## ZrSi$_5$N$_8$ (space group I$\bar{4}$)
DFT (PBE) results
calculated band gap: 3.27 eV